First-principles data

## cubic GaPr<sub>4</sub>Se<sub>3</sub> [Pm-3m]
r2SCAN meta-GGA results
r2SCAN λ⟨ω²⟩ with spin-orbit correction where applied: 42 meV²
logarithmically averaged phonon energy ħω_log: 13.6 meV